LAK on r2SCAN geometries run on amorphous In-Ga-Zn oxide (In:Ga:Zn = 2:1:1), O atom (bonded to 2 In, 1 Ga and 1 Zn; 2.89 Å from the defect) at an O vacancy holding one H (charge -1; as H on metal; the missing O was bonded to 3 In and 1 Zn; nearest metals Zn at 1.9 Å, In at 2.2 Å, In at 2.2 Å, In at 2.8 Å and Zn at 3.5 Å) (remark: such values missed their lab check; a learned potential made the glass; it may ionize in a larger cell; metals trap two of the electrons, and in HSE06 such forms are almost never as stable as charge +1) finished: quadrupole coupling C_Q of ¹⁷O = -2.08 MHz
LAK on r2SCAN geometries run on amorphous In-Ga-Zn-O (In:Ga:Zn = 1:1:2), O atom (bonded to 2 In and 1 Zn at 1.93 to 2.17 Å), pristine, quenched model 2 (remark: such values missed their lab check; a learned potential made the glass) finished: quadrupole coupling C_Q of ¹⁷O = 5.88 MHz
LAK on r2SCAN geometries run on amorphous InGaZnO4 (a-InGaZnO4), O atom (bonded to 1 In and 3 Zn; 2.91 Å from the defect) at interstitial H (charge -1; as H on metal; nearest metals Zn at 1.6 Å, Ga at 1.9 Å, Zn at 2.7 Å, Zn at 3.0 Å and Zn at 3.6 Å) (remark: such values missed their lab check; a learned potential made the glass; usually not the lowest form at this charge) finished: quadrupole coupling C_Q of ¹⁷O = 3.01 MHz
LAK on r2SCAN geometries run on amorphous gallium-zinc oxide (1:2 Ga:Zn), O atom (bonded to 1 Ga and 3 Zn; 3.15 Å from the defect) at interstitial H (charge -1; as a hydroxyl; nearest metals Zn at 2.5 Å, Zn at 2.7 Å, Zn at 2.8 Å, Ga at 2.9 Å and Ga at 3.0 Å) (remark: such values missed their lab check; a learned potential made the glass; it may ionize in a larger cell; metals trap two of the electrons, and in HSE06 such forms are almost never as stable as charge +1; the sign means little, as η is near 1) finished: quadrupole coupling C_Q of ¹⁷O = -1.69 MHz
r2SCAN run on amorphous indium-gallium oxide (3:1 In:Ga), O atom (bonded to 2 In and 1 Ga at 1.83 to 2.31 Å), pristine, quenched model 1 (remark: such values missed their lab check; a learned potential made the glass) finished: quadrupole coupling C_Q of ¹⁷O = 4.75 MHz, field-gradient asymmetry η = 0.84
HSE06 on r2SCAN geometries run on amorphous In-Ga-Zn-O (In:Ga:Zn = 3:1:2), O atom (bonded to 2 In and 2 Zn; 3.37 Å from the defect) at interstitial H (charge -1; as a hydroxyl; nearest metals Zn at 2.4 Å, Zn at 2.4 Å, Zn at 2.6 Å, In at 2.6 Å and In at 2.7 Å) (remark: such values missed their lab check; a learned potential made the glass; it may ionize in a larger cell; metals trap two of the electrons, and in HSE06 such forms are almost never as stable as charge +1) finished: quadrupole coupling C_Q of ¹⁷O = 3.14 MHz
r2SCAN run on amorphous Ga2O3 (a-Ga2O3), O atom (bonded to 3 Ga; 3.39 Å from the defect) (the higher in coupling of 2 such) at interstitial H (charge -1; as a hydroxyl; nearest metals Ga at 2.0 Å, Ga at 2.5 Å, Ga at 2.5 Å, Ga at 3.1 Å and Ga at 3.7 Å) (remark: such values missed their lab check; a learned potential made the glass; metals trap two of the electrons, and in HSE06 such forms are almost never as stable as charge +1) finished: quadrupole coupling C_Q of ¹⁷O = 5.74 MHz, field-gradient asymmetry η = 0.21
HSE06 on r2SCAN geometries run on amorphous In-Ga-Zn oxide (In:Ga:Zn = 3:2:1), O atom (bonded to 1 In and 2 Ga; to 2 Ga without the defect; 3.91 Å from the defect) at an O vacancy (charge +2; the missing O was bonded to 4 In; nearest metals In at 2.4 Å, In at 2.6 Å, In at 2.6 Å, In at 2.7 Å and Ga at 3.8 Å) (remark: such values missed their lab check; a learned potential made the glass) finished: quadrupole coupling C_Q of ¹⁷O = 4.17 MHz